compound  space group  case  theory  remark  result
RbMo₃S₃  P6₃/m  substitutional potassium on the rubidium site, 1 in 4  HSE06  doubtful: the cell isn't fully relaxed  calculated energy of the lowest unoccupied state relative to the highest occupied state 0.127 eV
WMo₂S₆  -  substitutional scandium on the tungsten site in a sheet, 1 in 4  GFN1-xTB (tight binding)  -  calculated energy of the lowest unoccupied state relative to the highest occupied state 0.000 eV
In₂AlPSb₂  P3m1  -  r²SCAN  -  calculated energy of the lowest unoccupied state relative to the highest occupied state 0.000 eV
In₈N₃P₂As₃  Pm  -  SG4  -  calculated energy of the lowest unoccupied state relative to the highest occupied state 0.000 eV
GaAlB₂N₄  P3m1  substitutional lead on the gallium site (site 2 of 2), 12.5% Pb  PBE0  -  calculated energy of the lowest unoccupied state relative to the highest occupied state 1.904 eV; net spin magnetic moment per cell 1 Bohr magnetons; largest local spin magnetic moment μ_spin 0.290 Bohr magnetons
Ga₃AlNP₃  P3m1  -  SCAN  -  calculated energy of the lowest unoccupied state relative to the highest occupied state 0.000 eV
In₈P₅As₃  P3m1  neutral indium vacancy (site 2 of 8), 48-atom cell  r²SCAN  -  calculated energy of the lowest unoccupied state relative to the highest occupied state 0.000 eV
Sn₂GeS₂Se₄  P3m1  -  optB86b-vdW  -  calculated energy of the lowest unoccupied state relative to the highest occupied state 0.000 eV